Simulation summary

formula	symmetry	case	theory	remark	result
CoAl5	No. 123	-	PET-OMat-S (machine-learned potential)	-	Hill shear modulus 30.83 GPa; E_Hill 83.33 GPa; C11 170.2 GPa; C12 67.22 GPa; C13 62.37 GPa; C33 126.7 GPa
Mg3HgSe4	No. 25	-	PBEsol	-	Hill shear modulus 14.68 GPa; E_Hill 39.99 GPa; Poisson's ratio from the Hill-averaged bulk and shear moduli 0.362; isotropic aggregate VP 3.860 km/s; isotropic aggregate VS 1.794 km/s
MgCd5Se2Te4	P3m1	-	PET-OMat-S (machine-learned potential)	-	Hill shear modulus 13.26 GPa; E_Hill 35.54 GPa; C11 55.36 GPa; C12 29.87 GPa; C13 24.83 GPa; C33 62.62 GPa
In5Al2Sb7	No. 119	-	PET-OMat-S (machine-learned potential)	-	Hill shear modulus 19.62 GPa; E_Hill 50.69 GPa; C11 69.67 GPa; C12 19.68 GPa; C13 31.81 GPa; C33 59.76 GPa
Fe2CoGe	No. 123	-	r2SCAN	doubtful	Hill shear modulus 68.71 GPa; E_Hill 177.8 GPa; C11 180.8 GPa; C12 121.6 GPa; C13 113.5 GPa; C33 239.7 GPa
Rb3Cl2Br	P-3m1	-	PBEsol	-	Hill shear modulus 7.90 GPa; E_Hill 20.29 GPa; C11 25.74 GPa; C12 8.83 GPa; C13 12.56 GPa
TiMoRuIr5	No. 25	-	PET-OMAD-S (machine-learned potential)	-	Hill shear modulus 195.5 GPa; E_Hill 484.6 GPa; Poisson's ratio from the Hill-averaged bulk and shear moduli 0.239; isotropic aggregate VP 5.662 km/s; isotropic aggregate VS 3.315 km/s; Debye characteristic temperature from elastic data 453.3 K
NiAl2	No. 225	constrained to the PdAl2 lattice	PET-OMat-S (machine-learned potential)	-	Hill shear modulus 38.75 GPa; E_Hill 95.72 GPa; C11 105.8 GPa; C12 37.41 GPa; C44 42.11 GPa; Poisson's ratio from the Hill-averaged bulk and shear moduli 0.235
Cr3HfCN3	P4/mmm	-	PET-OMat-S (machine-learned potential)	-	Hill shear modulus 118.4 GPa; E_Hill 300.7 GPa; C11 469.5 GPa; C12 110.0 GPa; C13 99.32 GPa; C33 407.2 GPa
NbRuN	No. 129	-	MACE-MPA-0 (machine-learned potential)	-	Hill shear modulus 89.78 GPa; E_Hill 243.4 GPa; C11 395.7 GPa; C12 223.4 GPa; C13 243.1 GPa; C33 328.8 GPa
InPbSb	Cm	-	PET-MAD-S 1.6 (machine-learned potential)	-	Hill shear modulus 14.17 GPa; E_Hill 37.65 GPa; highest phonon frequency at q = 0 for the cell used in the calculation 117.8 cm^-1; Poisson's ratio from the Hill-averaged bulk and shear moduli 0.329; isotropic aggregate VP 2.597 km/s; isotropic aggregate VS 1.312 km/s
CdGeCl4	C2/m	on the lattice of CdGeBr4	rev-vdW-DF2	-	Hill shear modulus 4.19 GPa; E_Hill 9.77 GPa; Poisson's ratio from the Hill-averaged bulk and shear moduli 0.167
BaPbGe2O6	No. 225	-	WC	-	Hill shear modulus 117.7 GPa; E_Hill 287.3 GPa; C11 284.0 GPa; C12 115.0 GPa; C44 147.0 GPa; Poisson's ratio from the Hill-averaged bulk and shear moduli 0.221
Ti2Au2AlGa	No. 115	-	PET-OMat-S (machine-learned potential)	-	Hill shear modulus 53.38 GPa; E_Hill 138.6 GPa; C11 193.7 GPa; C12 60.07 GPa; C13 88.93 GPa; C33 164.7 GPa
NiIn5	No. 140	-	MACE-MPA-0 (machine-learned potential)	-	Hill shear modulus 15.21 GPa; E_Hill 41.53 GPa; relative energy vs. the Pmma polymorph 25.72 meV/atom; Poisson's ratio from the Hill-averaged bulk and shear moduli 0.366; isotropic aggregate VP 3.062 km/s; isotropic aggregate VS 1.409 km/s
FePtNi14	No. 38	-	MACE-MPA-0 (machine-learned potential)	-	Hill shear modulus 91.61 GPa; E_Hill 240.2 GPa; Poisson's ratio from the Hill-averaged bulk and shear moduli 0.311; isotropic aggregate VP 5.826 km/s; isotropic aggregate VS 3.053 km/s; Debye characteristic temperature from elastic data 452.7 K
Sc4Te3Se	No. 225	-	PET-MAD-S 1.6 (machine-learned potential)	doubtful	Hill shear modulus 31.98 GPa; E_Hill 83.49 GPa; highest phonon frequency at q = 0 for the cell used in the calculation 225.8 cm^-1; relative energy E_rel (reference: Cmmm ordering) 40.92 meV/atom; Poisson's ratio from the Hill-averaged bulk and shear moduli 0.305; isotropic aggregate VP 4.559 km/s
Au2CuGe4	R-3m	-	PET-OMat-S (machine-learned potential)	-	Hill shear modulus 16.37 GPa; E_Hill 46.27 GPa; C11 110.2 GPa; C12 81.39 GPa; C13 69.10 GPa; C33 144.5 GPa
Sc4Ru3Pd	No. 65	-	PET-OMat-S (machine-learned potential)	-	Hill shear modulus 50.58 GPa; E_Hill 134.5 GPa; Poisson's ratio from the Hill-averaged bulk and shear moduli 0.330; isotropic aggregate VP 5.244 km/s; isotropic aggregate VS 2.642 km/s; Debye characteristic temperature from elastic data 343.8 K
Mg8Pt4Pd2ZnCu	No. 10	-	PET-MAD-S 1.6 (machine-learned potential)	-	Hill shear modulus 25.32 GPa; E_Hill 69.76 GPa; Poisson's ratio from the Hill-averaged bulk and shear moduli 0.378; isotropic aggregate VP 3.838 km/s; isotropic aggregate VS 1.702 km/s; Debye characteristic temperature from elastic data 228.7 K
Pb2Sn3O8	No. 12	constrained to the Ca2Sn3O8 lattice	r2SCAN	-	Hill shear modulus 27.27 GPa; E_Hill 77.54 GPa; Poisson's ratio from the Hill-averaged bulk and shear moduli 0.422; isotropic aggregate VP 4.949 km/s; isotropic aggregate VS 1.821 km/s
NpSb (neptunium antimonide)	No. 123	-	PET-OMat-S (machine-learned potential)	-	Hill shear modulus 23.24 GPa; E_Hill 62.32 GPa; C11 88.56 GPa; C12 47.61 GPa; C13 56.88 GPa; C33 89.81 GPa
V4C2AsSe	P-6m2	-	MACE-MPA-0 (machine-learned potential)	-	Hill shear modulus 95.90 GPa; E_Hill 239.2 GPa; C11 286.4 GPa; C12 69.73 GPa; C13 117.6 GPa; C33 235.0 GPa
LuCu5	P6/mmm	-	PET-OMat-S (machine-learned potential)	-	Hill shear modulus 44.69 GPa; E_Hill 118.7 GPa; C11 172.3 GPa; C12 82.67 GPa; C13 81.93 GPa; C33 197.2 GPa
AuNi2Sn2	No. 51	-	PET-OMat-S (machine-learned potential)	-	Hill shear modulus 42.64 GPa; E_Hill 114.2 GPa; Poisson's ratio from the Hill-averaged bulk and shear moduli 0.339; isotropic aggregate VP 4.033 km/s; isotropic aggregate VS 1.993 km/s; Debye characteristic temperature from elastic data 258.7 K
WGe4C5	No. 160	-	PET-OMAD-S (machine-learned potential)	-	Hill shear modulus 110.0 GPa; E_Hill 276.4 GPa; C11 350.6 GPa; C12 114.0 GPa; C13 89.07 GPa; C33 418.5 GPa
In6AlPSb6	No. 44	-	SevenNet-0 (machine-learned potential)	-	Hill shear modulus 12.66 GPa; E_Hill 34.33 GPa; Poisson's ratio from the Hill-averaged bulk and shear moduli 0.356; HV (empirical estimate) 1.912 GPa; isotropic aggregate VP 3.307 km/s; isotropic aggregate VS 1.564 km/s
LiScSe2	P3m1	-	PET-OMat-S (machine-learned potential)	-	Hill shear modulus 10.62 GPa; E_Hill 29.38 GPa; C11 85.96 GPa; C12 25.13 GPa; C13 22.49 GPa; C33 69.63 GPa
NaMg5	P6/mmm	-	SevenNet-l3i5 (machine-learned potential)	-	Hill shear modulus 12.51 GPa; E_Hill 32.23 GPa; C11 39.88 GPa; C12 18.47 GPa; C13 15.95 GPa; C33 48.61 GPa
La2Ir4Si4ON	No. 123	-	MACE-MPA-0 (machine-learned potential)	-	Hill shear modulus 70.41 GPa; E_Hill 186.5 GPa; C11 254.5 GPa; C12 126.5 GPa; C13 134.3 GPa; C33 300.0 GPa
NbTiMoCo	No. 99	-	PET-OMat-S (machine-learned potential)	-	Hill shear modulus 48.06 GPa; E_Hill 132.2 GPa; C11 268.7 GPa; C12 147.0 GPa; C13 112.6 GPa; C33 301.7 GPa
Ni2MnSb	No. 221	-	PET-OMat-S (machine-learned potential)	-	Hill shear modulus 26.40 GPa; E_Hill 73.82 GPa; highest phonon frequency at q = 0 for the cell used in the calculation 242.5 cm^-1; relative energy E_rel (reference: Fm-3m ordering) 117.6 meV/atom; Poisson's ratio from the Hill-averaged bulk and shear moduli 0.398; isotropic aggregate VP 4.287 km/s